Simulation summary

When yttrium lutetium oxide (YLuO3) [#164] (+1% (0001) biaxial strain, out-of-plane dimension fixed) is calculated with HSE06@PBE, the theoretical direct gap E_g,dir is 6.106 eV.
We ran GW (G₀W₀@PBE) on tin tetrafluoride (SnF4) [#139] and found that its theoretical direct gap E_g,dir is 6.901 eV.
When ordered ZnSe0.75Te0.25 [#156] is calculated with DFT-PBEsol, the theoretical direct gap E_g,dir is 0.506 eV.
We ran PBE0@PBE on Ga6P5As [P3m1] (+4.5% shear strain between [0001] and [1-100]) and found that its theoretical direct gap E_g,dir is 2.460 eV.
When Ba3SnTi2O9 [Amm2] is calculated with DFT-PBE, the theoretical direct gap E_g,dir is 2.756 eV.
When Y2CaS4 [Fd-3m] is calculated with DFT-PBE, the theoretical direct gap E_g,dir is 2.514 eV.
We ran PBE0@PBE on a freestanding sheet of gallium(II) sulfide (GaS) and found that its theoretical direct gap E_g,dir is 4.596 eV.
We ran DFT (r2SCAN) on germanium(IV) nitride (Ge3N4) [#227] (in the Si3N4 lattice) and found that its theoretical direct gap E_g,dir is 3.558 eV.
We ran HSE06@PBE on double perovskite Ba2MgWO6 [Fm-3m] and found that its theoretical direct gap E_g,dir is 4.745 eV.
We ran DFT (LDA) on ordered Sn0.25Si0.75 [#146] (in the GeSi3 lattice) (remark: doubtful: the gap is so narrow that the bands may be crossed or inverted) and found that its theoretical direct gap E_g,dir is 0.707 eV.
We ran PBE+D3 on Janus SSeSn (+1% equibiaxial strain in (0001)) and found that its theoretical direct gap E_g,dir is 0.874 eV.
We ran hybrid DFT (HSE06) on cubic cesium tin tribromide [#221] and found that its theoretical direct gap E_g,dir is 0.593 eV.